We ran r²SCAN+rVV10 on the Mössbauer hyperfine parameters of 119Sn in La2MnSnSe5 (#36) and found that its Sn isomer shift relative to CaSnO3 or SnO2 is 3.68 mm/s, its tin quadrupole splitting Δ is 0.77 mm/s, its EFG Vzz (Sn) is -9.33 ×10²¹ V/m² and its quadrupole asymmetry parameter for tin is 0.02.
When AgPdRhF6 (#102) is calculated with r²SCAN shifted to the HSE06 gap, the calculated onset energy in excess of the band gap Eg is 0.01 eV, the photon energy at which the direct absorption coefficient reaches 10 μm⁻¹ is 2.11 eV, the coefficient of direct absorption for 589 nm light is 9.4 per μm and the η_max of an ideal 0.5 μm thick solar cell (direct transitions only) is 22.7 %.
We ran DFT-r2SCAN on CuGaAl4 (#12) and found that its Bader volume averaged over Cu sites is 15.8 Å³, its Bader volume averaged over Ga sites is 18.4 Å³ and its Bader volume averaged over Al sites is 14.2 Å³.
We ran r²SCAN+rVV10 on Cs2RbTl2Br7 (#139) and found that its reflectance at a wavelength of 450 nm is 9 %, its reflectance at a wavelength of 550 nm is 13 %, its reflectance at a wavelength of 633 nm is 10 % and its reflectance at a wavelength of 650 nm is 9 %.